First-principles data

Crystal	Symmetry	Functional	Remark	Energy of formation [eV/atom]	measured
La2S2HF	No. 187	r²SCAN	-	-2.65	-
Pb5S2Se2Te	No. 12	r²SCAN	-	-0.63	-
YFeGe2	No. 63	GGA-PBEsol	-	-0.55	-
CaLa2Zn6	No. 191	HSE	doubtful: it includes the strain energy of another functional's geometry	-0.32	-
Hf3NbO8	No. 65	MACE-MPA-0 (machine-learned potential)	-	-3.37	-
V5CrFe4	No. 123	r²SCAN	doubtful	-0.07	-
WAg7	No. 139	GGA-PBEsol	-	0.43	-
Sr2CuN2O8	C2/m	HSE	-	-1.19	-
SnMnCrO6	No. 149	GGA-PBEsol	-	-1.80	-
CaAgSe2	P4/mmm	WC	-	-1.00	-
MnFe8Ni3	No. 47	r²SCAN	-	-0.05	-
BaBi2HfO6	No. 146	MACE-MPA-0 (machine-learned potential)	-	-2.34	-
ScAgLiAl	No. 216	HSE	-	-0.37	-
Sr4MgZn3	No. 141	AM05	doubtful: it includes the strain energy of another functional's geometry	-0.01	-
Rb2MnFeC6N6	Fm-3m	vdW-DF-cx	doubtful: it includes the strain energy of another functional's geometry	-0.15	-
Re3SnS4Te4	R3m	MS0	doubtful: it includes the strain energy of another functional's geometry	-0.25	-
TaW3Co8	No. 115	LDA	doubtful: it includes the strain energy of another functional's geometry	-0.08	-
Ni3Cu3Ga2	No. 47	HSE	-	-0.24	-
C6H4F4Br2As2	P-1	rVV10	-	-0.38	-
Au4Ag4Ge	I4/mmm	r²SCAN	-	0.01	-
Sc5Ag4In	No. 123	r²SCAN	-	-0.34	-
Pb2H2Cl4	No. 14	rev-vdW-DF2	doubtful: it includes the strain energy of another functional's geometry	-0.63	-
TaSnSi4CGe5	R3	optB86b-vdW	doubtful: it includes the strain energy of another functional's geometry	0.40	-
Ca4AgO5	No. 87	HSE	doubtful: it includes the strain energy of another functional's geometry	-2.37	-
ZnWN2	No. 194	GGA-PBEsol	-	-0.41	-
FeIrPdMn	I-4m2	PET-OMat-S (machine-learned potential)	-	-0.04	-
K3Ca2F7	No. 139	GGA-PBEsol	-	-3.32	-
Li2PbF6 (lithium hexafluoroplumbate)	No. 162	RPA@r2SCAN	doubtful: it includes the strain energy of another functional's geometry	-2.53	-
Zr2AgAuZn4	No. 38	r²SCAN	-	-0.31	-
TaNb2	Fd-3m	GGA-PBEsol	-	0.12	-
HfO2	Pca21	GGA-PBEsol	-	-3.55	HfO2 (phase not stated): formation enthalpy = -1094 kJ/mol
Na3Sc3Ga2N6	No. 174	GGA-PBEsol	doubtful: it includes the strain energy of another functional's geometry	-0.78	-